| Compound | Case | Method | Remark | Result |
|---|---|---|---|---|
| clean Au(111) | ordered monolayer of the phosphonic acid C11H25O3P (R-PO(OH)2 → RPO3H* + ½ H2, R = undecyl), 4.58 molecules per nm², 1 per cell | r2SCAN+rVV10 on rev-vdW-DF2 geometries | this kind of calculation missed its lab check; such changes were mostly too negative; without the herringbone reconstruction | work-function modification Δϕ due to the coating -0.96 eV |
| clean rutile SnO2 (110) surface | ordered monolayer of the amine C10H6F17N (R-NH2 → RNH2*, R = 1H,1H,2H,2H-perfluorodecyl), 1.86 molecules per nm², 2 per cell | rev-vdW-DF2 | this kind of calculation missed its lab check; sensitive to the slab's thickness; such changes were mostly too negative | work function shift ΔΦ on coating (vacuum-level step, excluding band bending) -1.31 eV |